Simulation summary

We ran DFT (PBEsol) on the band of the Si-O stretch of OH bonded to Si (mixed with the motion of the slab's own bonds; the higher in wavenumber of 2 such; 2 modes per cell) at the reacting site after the step O-H* + Mo(NtBu)2(NMe2)2 → O-Mo(NtBu)2(NMe2)* + HNMe2 on α-cristobalite SiO2(101) surface with 4.9 single silanol groups per nm² (in-plane cell area of 1.6 nm²) (remark: such values missed their lab check in r2SCAN+rVV10; the product may have lower forms) and found that its intensity-weighted centroid of the harmonic frequencies is 948 cm⁻¹.
We ran HSE06 at r2SCAN's lattice on the (Mn_Ga–N_i) defect complex in hexagonal GaN (charge -1, Cs symmetry, local vibrational mode: the 2nd highest of 3) (remark: may lie within the host's longitudinal optical band) and found that its vibrational frequency in the harmonic approximation is 789 cm⁻¹.
When the (W_Hf–H_i) defect complex in monoclinic HfO2 (charge 0, C1 symmetry, local vibrational mode: the 2nd highest of 3, a bend or wag of H across its bond to W) is calculated with HSE06 at r2SCAN's lattice, the vibrational frequency in the harmonic approximation is 1260 cm⁻¹.
We ran rev-vdW-DF2 on the band of the scissor of NH2 bonded to two Ru (2 modes per cell) at the reacting site after the step N2H4 → NH2* + NH2* (N2H4 dissociates at its N-N bond) on clean Ru(0001) (in-plane cell area of 1.0 nm²) (remark: such values missed their lab check in r2SCAN+rVV10; the product may have lower forms) and found that its intensity-weighted centroid of the harmonic frequencies is 1496 cm⁻¹.
We ran DFT (PBEsol) on the band of the C-C stretch of CH3 bonded to C (mixed with the symmetric N-C stretch of CH2 bonded to C and N; the 2nd highest in wavenumber of 3 such; one mode per cell) at the reacting site after the step Si-H* + Hf(NEt2)4 → Si-Hf(NEt2)3* + HNEt2 on Si(100)-(2×1), with one H on each dimer atom (1.2 nm² cell) (remark: the product may have lower forms) and found that its vibrational frequency in the harmonic approximation is 998 cm⁻¹.
We ran r2SCAN+rVV10 on the band of the Mo-N stretch of N bonded to Mo and Si (mixed with the Si-N stretch of N bonded to Mo and Si; twist of NH2 bonded to two Si; one mode per cell) at the reacting site before the step N-MoCl4* + NH3 → N-MoCl3(NH2)* + HCl (earlier: MoCl5 binds at N-H and loses Cl as HCl; one surface proton had also moved) on β-Si3N4(0001) surface terminated with 6.0 NH2 and 6.0 NH per nm² (in-plane cell area of 1.5 nm²) (remark: such values missed their lab check in r2SCAN+rVV10) and found that its vibrational frequency in the harmonic approximation is 1093 cm⁻¹.